r2SCAN+D4 gives ordered Sb2Se1.5S0.5Te [Pm, no. 6] an excess enthalpy over a mechanical mixture of R3m Sb2Se2Te and R3m Sb2S2Te of -1.553 meV per atom.